{"formula": "tetragonal Sc4CoCu3", "sg": "P4/mmm, tetragonal", "case": "(110) surface plane, 4.5 Å film", "xc": "SevenNet-l3i5 (machine-learned potential)", "E_surf [J/m²]": 0.91}
{"formula": "tetragonal CeOs2Si2", "sg": "I4/mmm, tetragonal", "case": "(100) surface plane, 4.2 Å film", "xc": "SevenNet-0 (machine-learned potential)", "E_surf [J/m²]": 1.42}
{"formula": "Mg2AuSn", "sg": "P4/mmm", "case": "(110) surface, 9.2 Å film", "xc": "HSE03+SOC", "remark": "doubtful: it includes the strain energy of another functional's geometry", "E_surf [J/m²]": 0.64}
{"formula": "cubic Ni2As", "sg": "Fm-3m, cubic", "case": "(111) surface plane, 9.3 Å film", "xc": "r²SCAN+rVV10", "E_surf [J/m²]": 1.20}
{"formula": "cubic Ba2AuP", "sg": "Fm-3m, cubic", "case": "(110) surface plane, 8.3 Å film", "xc": "PET-MAD-S 1.6+D3(BJ) (machine-learned potential)", "E_surf [J/m²]": 0.73}
{"formula": "rhombohedral YSc2Pd4In", "sg": "R-3m, rhombohedral", "case": "(10-10) surface plane, 4.0 Å film", "xc": "LDA", "remark": "doubtful: it includes the strain energy of another functional's geometry", "E_surf [J/m²]": 1.63}
{"formula": "tetragonal Ga3Al2As5", "sg": "I-4m2, tetragonal", "case": "(100) surface plane, 4.0 Å film", "xc": "TM", "remark": "doubtful: it includes the strain energy of another functional's geometry", "E_surf [J/m²]": 0.65}
{"formula": "cubic CaYAuSn", "sg": "F-43m, cubic", "case": "(110) surface plane, 5.2 Å film", "xc": "r²SCAN+SOC", "remark": "doubtful: it includes the strain energy of another functional's geometry", "E_surf [J/m²]": 0.67}
{"formula": "tetragonal SrZnSb2", "sg": "I4/mmm, tetragonal", "case": "(100) surface plane, 8.7 Å film", "xc": "PBEsol", "E_surf [J/m²]": 0.56}
{"formula": "hexagonal ScPd2Ga", "sg": "P63/mmc, hexagonal", "case": "(11-20) surface plane, 10.6 Å film", "xc": "BEEF-vdW", "remark": "doubtful: it includes the strain energy of another functional's geometry", "E_surf [J/m²]": 1.25}
{"formula": "tetragonal V2RhPd2", "sg": "I4/mmm, tetragonal", "case": "(001) surface plane, 9.4 Å film", "xc": "PBEsol", "E_surf [J/m²]": 1.49}
{"formula": "CsPtF6", "sg": "R-3m", "case": "(11-20) surface, 4.0 Å film", "xc": "BLYP", "remark": "doubtful: it includes the strain energy of another functional's geometry", "E_surf [J/m²]": 0.11}
{"formula": "tetragonal SrPtCuAs2", "sg": "P4/nmm, tetragonal", "case": "(100) surface plane, 8.7 Å film", "xc": "HSE06", "remark": "doubtful: it includes the strain energy of another functional's geometry", "E_surf [J/m²]": 0.81}
{"formula": "orthorhombic TiVO4", "sg": "C2221, orthorhombic", "case": "(110) surface plane, 13.8 Å film", "xc": "WC", "remark": "doubtful: it includes the strain energy of another functional's geometry", "E_surf [J/m²]": 0.82}
{"formula": "tetragonal EuC2 (europium dicarbide)", "sg": "I4/mmm, tetragonal", "case": "(100) surface plane, 5.7 Å film", "xc": "HISS", "remark": "doubtful: it includes the strain energy of another functional's geometry", "E_surf [J/m²]": 0.96}
{"formula": "monoclinic PtNi3Si4", "sg": "P21/m, monoclinic", "case": "(010) surface plane, 3.4 Å film", "xc": "r²SCAN+rVV10", "remark": "doubtful: it includes the strain energy of another functional's geometry", "E_surf [J/m²]": 1.77}